First-principles data

C12H10CuN2O8 in P-1 by r2SCAN+rVV10 → V/N 8.9 Å³/atom
Sc3SeS3 in I4132 by r2SCAN → scandium 3d occupation number per atom 1.7, selenium 4p occupation number per atom 4.8, selenium 4p band centre (filled states only, Fermi level at zero) -4.99 eV, sulfur 3p occupation number per atom 4.8, sulfur 3p band centre (filled states only, Fermi level at zero) -4.29 eV
Au2Ag3Zr2 in Cmmm by r2SCAN → optical reflectivity R at 450 nm 54 %, optical reflectivity R at 550 nm 58 %, optical reflectivity R at 633 nm 62 %, optical reflectivity R at 650 nm 64 %
BiLu3O3 in C2/m by r2SCAN → bulk modulus B_0 112 GPa
Sn2Co4ScGe4 in I-42m by r2SCAN → CIELAB lightness 77, redness (a*) -1, colour coordinate b* 3, CIELAB chroma C* 3
Ti2Mg2SrO7 in Imm2 by r2SCAN → dE_g/dP -19.0 meV/GPa, calculated slope of E_g versus the natural logarithm of volume 2.50 eV, calculated direct-gap volume deformation potential a_V 3.74 eV, bulk modulus under hydrostatic loading 132 GPa
Ir2La5Sb in I4/mcm by r2SCAN → heat of formation -0.89 eV atom⁻¹
GdSO4F in Pnma by r2SCAN shifted to the HSE06 gap → refractive index at 589 nm for light polarized along a 1.61, n (E ∥ b, λ = 589 nm) 1.59, n (E ∥ c, λ = 589 nm) 1.61